Simulation summary

With r2SCAN meta-GGA, we obtain for Sc7Pd39BeAlSn8 (Imm2) an atomic volume of 17.0 Å^3/atom.

Calculations on CoTc₂V₂Ti (Pmma) with r2SCAN meta-GGA yield an atomic volume of 13.5 Å^3/atom.

Calculations on Ni₂Lu₂O₇ (Imma) with r2SCAN+U yield an atomic volume of 10.3 Å^3/atom.

Calculations on GaCsSe₂-mC64 with r2SCAN meta-GGA yield an atomic volume of 32.4 Å^3/atom.